DFT results

AlInAs2(001) [P-4m2] [zincblende (100)]/MgGeAs2(001) [I-42d] heterointerface by r2SCAN+rVV10 with HSE06 band edges (remark: not checked against measurements) → Ev(film) - Ev(substrate) -0.03 eV, Ec(film) - Ec(substrate) -0.15 eV
NaI(100) [Fm-3m]/Ca2V2O7(101) [P-1] heterointerface by r2SCAN+rVV10 with HSE06 band edges → Ev(film) - Ev(substrate) 1.70 eV, Ec(film) - Ec(substrate) 1.65 eV
Sb2AsS2(20-1) [C2/m]/BaTiO3(11-20) [R3m] heterointerface by r2SCAN+rVV10 with HSE06 band edges → Ev(film) - Ev(substrate) 3.17 eV, Ec(film) - Ec(substrate) 0.11 eV
Fm-3m CaO(100) on P63mc GaN(11-20) by r2SCAN+rVV10 with dielectric-dependent hybrid r2SCAN band edges (remark: this method missed its lab check) → Ev(film) - Ev(substrate) -1.24 eV, Ec(film) - Ec(substrate) 1.78 eV [experiment: the interface of GaN with CaO: valence band offset 1 eV (GaN's edge is the higher, film, XPS), conduction band offset 2.5 eV (CaO's edge is the higher, film, XPS)]